Formula, Case, Theory, Remark, Isotropic ¹¹⁵In hyperfine coupling [MHz], Principal ¹¹⁵In hyperfine value (smallest in size) [MHz], Principal ¹¹⁵In hyperfine value (middle in size) [MHz], Principal ¹¹⁵In hyperfine value (largest in size) [MHz]
amorphous InGaZnO4 with a low mass density of 4.75 g cm⁻³, "In atom (neighbours O at 2.05, 2.09, 2.13 and 2.14 Å; nearest metal Ga at 3.24 Å; 2.21 Å from the defect) at an O vacancy (charge +1; the missing O was bonded to 1 In and 2 Ga; nearest metals Ga at 1.9 Å, In at 2.2 Å, Ga at 2.6 Å, Zn at 3.2 Å and Zn at 3.3 Å)", HSE06 on r2SCAN geometries, not checked against measurements; a learned potential made the glass; this method's Ga and In couplings were 30 to 70% too small in two measured radicals; the isotropic part lacks core polarization; this form is never the stable one in HSE06, 1021, 983, 985, 1096